DFT-PBEsol run on GaVC2 (P3m1, #156) finished: D(E) averaged from about 0.2 eV below to about 0.2 eV above EF = 0.275 states/eV per atom
DFT (LDA) run on TiSnS3Te (P3m1, #156), ε_biax = +1% in the (0001) plane (remark: doubtful) finished: D(E) averaged from about 0.2 eV below to about 0.2 eV above EF = 0.185 states/eV per atom
DFT-r2SCAN run on Mn2NiGaN (P4/mmm, #123), [001]–[100] shear strain: +5.4% finished: D(E) averaged from about 0.2 eV below to about 0.2 eV above EF = 0.625 states/eV per atom, spin polarization ratio near the Fermi energy = -18.33 %, max. atomic spin moment ms = 2.876 μ_B
rVV10 run on PbGe5C2 (P3m1, #156) (remark: doubtful: the k-mesh, or the interpolation on it, may be too coarse) finished: D(E) averaged from about 0.2 eV below to about 0.2 eV above EF = 0.240 states/eV per atom
DFT (LDA) run on ZnAuAlO4 (R3m, #160), external pressure of 4 GPa finished: D(E) averaged from about 0.2 eV below to about 0.2 eV above EF = 0.322 states/eV per atom
DFT (LDA) run on ZnSbAsO (P4/nmm), at 6 GPa finished: D(E) averaged from about 0.2 eV below to about 0.2 eV above EF = 0.075 states/eV per atom
DFT-PBE run on ordered TiVSi1.5Ge0.5 (Pmmm, #47) finished: D(E) averaged from about 0.2 eV below to about 0.2 eV above EF = 0.663 states/eV per atom
WC run on TiTa3NbC5 (Imm2, #44), +1.5% [001] uniaxial strain, lateral dimensions fixed finished: D(E) averaged from about 0.2 eV below to about 0.2 eV above EF = 0.317 states/eV per atom
BLYP run on BaTaNb2O6 (Cm, #8) finished: D(E) averaged from about 0.2 eV below to about 0.2 eV above EF = 0.324 states/eV per atom
BLYP run on V6BC3 (Amm2, #38), same cell size and shape as Nb6BC3 finished: D(E) averaged from about 0.2 eV below to about 0.2 eV above EF = 0.586 states/eV per atom
vdW-DF-cx run on SnCu (R-3m) finished: D(E) averaged from about 0.2 eV below to about 0.2 eV above EF = 0.361 states/eV per atom, average electron speed at the Fermi level = 12.24 10⁵ m/s
DFT-PBEsol run on diamond-cubic elemental tin finished: D(E) averaged from about 0.2 eV below to about 0.2 eV above EF = 0.048 states/eV per atom
DFT (LDA) run on MnP-type NiSi (Pnma) finished: D(E) averaged from about 0.2 eV below to about 0.2 eV above EF = 0.242 states/eV per atom
DFT-PBEsol run on Ti3Ta2Ru4Cu (P4mm, #99), ε_biax = +1.6% in the (001) plane finished: D(E) averaged from about 0.2 eV below to about 0.2 eV above EF = 0.503 states/eV per atom, E_strain = 8.393 meV atom⁻¹, mean in-plane normal stress in the tension-positive convention = 5.593 GPa
AM05 run on ordered CuCd0.5Zn0.5O2 (Pm, #6) finished: D(E) averaged from about 0.2 eV below to about 0.2 eV above EF = 0.783 states/eV per atom, max. atomic spin moment ms = 0.000 μ_B
DFT-PBEsol run on CuIn2SnO6 (P-6m2) finished: D(E) averaged from about 0.2 eV below to about 0.2 eV above EF = 0.247 states/eV per atom, spin polarization ratio near the Fermi energy = 66.06 %, max. atomic spin moment ms = 0.546 μ_B